| crystal | system | functional | remark | binding energy (positive if bound) relative to 2 separate atoms of interstitial F 5.1 Å into the amorphous InGaZnO4 (Fermi level at the VBM of amorphous InGaZnO4) [eV] | binding energy (positive if bound) relative to 2 separate atoms of interstitial F 5.1 Å into the amorphous InGaZnO4 (Fermi level at mid-gap of amorphous InGaZnO4) [eV] | binding energy (positive if bound) relative to 2 separate atoms of interstitial F 5.1 Å into the amorphous InGaZnO4 (Fermi level at the CBM of amorphous InGaZnO4) [eV] |
|---|---|---|---|---|---|---|
| an O vacancy with added 2 F near the interface of amorphous SiO2 on amorphous InGaZnO4 | 2.2 Å into the amorphous InGaZnO4 from interface 2 | r²SCAN | one site in one model; the defect moves or rebonds away from this site; an unsure charge correction; a lower structure may be missing; not checked against measurements | 0.28 | 2.34 | 2.34 |